* D022 TaAl3 (space group I4/mmm), Re substituting for Al (site 1 of 2), 1 in 27: DFT (PBEsol) substitutional energy 1.65 eV
* Bi$_2$WO$_6$ (space group Aea2, no. 41), $\mathrm{Ti_{W}}$, 1-in-4 replacement: BLYP (remark: doubtful: it includes the strain energy of another functional's geometry) substitutional energy 1.70 eV
* Y$_3$Sc$_2$InN$_6$ (space group C2/m, no. 12): r²SCAN+D3(BJ) theoretical energy gap 1.06 eV
* Ba8SrPt4 (space group P-1), neutral C interstitial, 26-atom cell: HSE06 hybrid DFT DOS within ~0.4 eV of E$_F$ 0.543 states/eV per atom